Calculated properties

Ni2MnMg3 (No. 227); r²SCAN; Mg-projected ⟨ω_ph⟩ 224 1/cm; Mn-projected ⟨ω_ph⟩ 204 1/cm; Ni-projected ⟨ω_ph⟩ 170 1/cm